{"formula": "amorphous In-Ga-Zn-O (In:Ga:Zn = 2:1:1)", "case": "In atom (bonded to 6 O; 3.38 Å from the defect) at an O vacancy holding one H (charge +1; as H on metal; the missing O was bonded to 1 In, 1 Ga and 2 Zn; nearest metals In at 1.9 Å, Zn at 2.0 Å, Zn at 2.1 Å, Ga at 2.2 Å and Ga at 3.6 Å)", "xc": "r2SCAN", "remark": "such values missed their lab check, which had only other elements; a learned potential made the glass; the sign means little, as η is near 1", "quadrupole coupling constant C_Q of ¹¹⁵In [MHz]": 126, "asymmetry parameter η of the electric field gradient tensor": 0.91}
{"formula": "atomic S on mono-H-terminated Si(111)", "case": "θ = 0.87 nm⁻²", "xc": "r2SCAN+rVV10", "remark": "at best metastable, as a reacted form is lower in r2SCAN+rVV10; a bond of the surface opens", "shortest interfacial S-Si bond, adsorbate S to substrate Si [Å]": 2.10}
{"formula": "amorphous In-Ga-Zn-O (In:Ga:Zn = 10:1:1)", "case": "hydroxyl's O at interstitial H (charge +1)", "xc": "r2SCAN with half a core hole", "remark": "such values missed their lab check; a learned potential made the glass; some sites aren't minima in HSE06; some sites include a lasting rearrangement of the glass", "shift of the onset of the O K-edge absorption (relative to the same atom without the defect, mean over the 4 sites where it's bonded to 2 In) [eV]": 2.31, "mean change in the oxygen K-edge X-ray absorption onset energy of the same atom on introducing the defect (4 sites coordinated to 2 In and 1 Zn) [eV]": 2.29, "shift of the onset of the O K-edge absorption (relative to the same atom without the defect, mean over the 7 sites where it's bonded to 3 In) [eV]": 2.12, "site-averaged oxygen K-edge X-ray absorption centroid shift (15 sites, each referenced to the same atom without the defect) [eV]": 1.48, "defect-induced shift of the O K-edge XAS centroid for the same atom (lowest of 15 sites) [eV]": 1.16, "change in centroid energy of an atom's O K-edge absorption on introducing the defect, highest of 15 sites [eV]": 1.91}
{"formula": "amorphous In-Ga-Zn-O (In:Ga:Zn = 1:1:2)", "case": "H atom (of a hydroxyl; nearest O at 0.966 and 2.61 Å; its O has Ga at 1.88 Å (which has 4 O), In at 2.15 Å (4 O)) at interstitial H (charge -1; as a hydroxyl; nearest metals Ga at 2.4 Å, In at 2.6 Å, Zn at 2.9 Å, Ga at 3.1 Å and Ga at 3.3 Å)", "xc": "r2SCAN", "remark": "such values missed their lab check, which had only other elements; a learned potential made the glass; metals trap two of the electrons, and in HSE06 such forms are almost never as stable as charge +1; includes a lasting rearrangement of the glass", "quadrupolar coupling C_Q(²H) [MHz]": 0.299, "asymmetry parameter η of the electric field gradient tensor": 0.07}